DFT results

Calculations on the gas-phase electron-impact dissociative ionization CCl + e⁻ → Cl⁺ + C + 2e⁻ with PBE0-D3(BJ)//ωB97X-D3(BJ) (remark: not checked against measurements) yield a thermochemical onset at 0 K of 17.29 eV. With ωB97M-V//ωB97X-D3(BJ), we obtain for the Mo⁺ + I + 2e⁻ channel of gas-phase MoI electron ionization (remark: not checked against measurements; includes a large, rough spin-orbit shift) a thermochemical onset at 0 K of 9.49 eV. With r²SCAN-D4//ωB97X-D3(BJ), we obtain for the gas-phase electron-impact dissociative ionization e + MoF2Cl → MoF2⁺ + Cl + 2e (remark: not checked against measurements) a thermochemical onset at 0 K of 13.10 eV. Calculations on the dissociative (e,2e) reaction of gas-phase CH2FCN leading to neutral CH2FC and the N⁺ ion (parent molecule: fluoroacetonitrile) with CCSD(T)//ωB97X-D3(BJ) yield a thermochemical onset at 0 K of 23.37 eV. With ωB97M-V//ωB97X-D3(BJ), we obtain for the Al(AsH3)⁻ + Cl dissociation channel of electron attachment to an isolated AlCl(AsH3) molecule (remark: not checked against measurements) a thermochemical onset at 0 K of 4.83 eV. Calculations on the gas-phase dissociative ionization e⁻ + V(O)Me3 → V(O)Me2 + CH3⁺ + 2 e⁻ with CCSD(T)//ωB97X-D3(BJ) (remark: not checked against measurements; some of this molecule's thresholds have a large triples correction) yield a thermochemical onset at 0 K of 12.43 eV. With PBE0-D3(BJ)//ωB97X-D3(BJ), we obtain for the gas-phase ion-pair formation e⁻ + SeCl(OMe) → Se(OMe)⁺ + Cl⁻ + e⁻ (remark: not checked against measurements) a thermochemical onset at 0 K of 7.86 eV. Calculations on the gas-phase dissociative electron attachment e⁻ + GaMe2Cl → GaMe2⁻ + Cl with ωB97M-V//ωB97X-D3(BJ) (remark: not checked against measurements) yield a thermochemical onset at 0 K of 3.74 eV. With r²SCAN-D4//ωB97X-D3(BJ), we obtain for the gas-phase ion-pair formation e⁻ + i-C3F7 → CF3CCF3⁺ (rearranged) + F⁻ + e⁻ (parent molecule: heptafluoroisopropyl radical) (remark: not checked against measurements) a thermochemical onset at 0 K of 9.83 eV. With B2GP-PLYP-D3(BJ)//ωB97X-D3(BJ), we obtain for dissociative electron capture by gaseous GaCl(AsH3) to give Ga(AsH3) + Cl⁻ (remark: not checked against measurements) a thermochemical onset at 0 K of 1.18 eV. With PBE0-D3(BJ)//ωB97X-D3(BJ), we obtain for the polar dissociation of an isolated SiFCl2Br molecule to SiFCl2⁺ and Br⁻ by electron impact (remark: not checked against measurements) a thermochemical onset at 0 K of 8.95 eV. Calculations on the CF3⁻ + BCl2 fragmentation channel in DEA to gaseous B(CF3)Cl2 with r²SCAN-D4//ωB97X-D3(BJ) (remark: not checked against measurements) yield a thermochemical onset at 0 K of 2.42 eV. With PBE0-D3(BJ)//ωB97X-D3(BJ), we obtain for the gas-phase electron-impact dissociative ionization (CuF)2 + e⁻ → CuF⁺ + CuF + 2e⁻ (remark: not checked against measurements) a thermochemical onset at 0 K of 12.12 eV. Calculations on the gas-phase dissociative electron attachment e⁻ + SiPhF2 → SiF2 + Ph⁻ with ωB97M-V//ωB97X-D3(BJ) (remark: not checked against measurements) yield a thermochemical onset at 0 K of 0.90 eV. With B2GP-PLYP-D3(BJ)//ωB97X-D3(BJ), we obtain for the gas-phase dissociative electron attachment e⁻ + HfCpF3 → HfF3⁻ + Cp (remark: not checked against measurements) a thermochemical onset at 0 K of 3.25 eV. Calculations on the gas-phase ion-pair formation e⁻ + Ir(NMe2)2 → Ir(NMe2)⁺ + NMe2⁻ + e⁻ with B2GP-PLYP-D3(BJ)//ωB97X-D3(BJ) (remark: not checked against measurements; a ground state's spin is unsure) yield a thermochemical onset at 0 K of 10.22 eV. With ωB97M-V//ωB97X-D3(BJ), we obtain for dissociative electron capture by gaseous WO2(NH2) to give WO(NH2) + O⁻ (remark: not checked against measurements) a thermochemical onset at 0 K of 5.92 eV. With r²SCAN-D4//ωB97X-D3(BJ), we obtain for the gas-phase ion-pair formation e⁻ + Mo(O)Me → MoO⁺ + CH3⁻ + e⁻ (remark: not checked against measurements; a ground state's spin is unsure) a thermochemical onset at 0 K of 10.50 eV. With r²SCAN-D4//ωB97X-D3(BJ), we obtain for dissociative electron capture by gaseous RuO2 to give RuO + O⁻ (remark: not checked against measurements) a thermochemical onset at 0 K of 3.67 eV. Calculations on the gas-phase dissociative ionization e⁻ + Al(tBu)Cl2 → AlCl2⁺ + tBu + 2 e⁻ with ωB97M-V//ωB97X-D3(BJ) (remark: not checked against measurements) yield a thermochemical onset at 0 K of 10.82 eV. With CCSD(T)//ωB97X-D3(BJ), we obtain for the gas-phase dissociative ionization e⁻ + SnCl(OH)2 → SnCl(OH) + OH⁺ + 2 e⁻ (remark: not checked against measurements) a thermochemical onset at 0 K of 14.68 eV. With B2GP-PLYP-D3(BJ)//ωB97X-D3(BJ), we obtain for the polar dissociation of an isolated As(O)H molecule to AsO⁺ and H⁻ by electron impact (remark: not checked against measurements) a thermochemical onset at 0 K of 10.13 eV. Calculations on the gas-phase dissociative ionization e⁻ + GeH2(C2H4) → GeH2⁺ (as loosely held pieces) + C2H4 + 2 e⁻ with r²SCAN-D4//ωB97X-D3(BJ) (remark: not checked against measurements) yield a thermochemical onset at 0 K of 9.91 eV. With PBE0-D3(BJ)//ωB97X-D3(BJ), we obtain for the gas-phase dissociative electron attachment e⁻ + GeH3(vinyl) → GeH2(vinyl)⁻ + H (remark: not checked against measurements) a thermochemical onset at 0 K of 1.86 eV.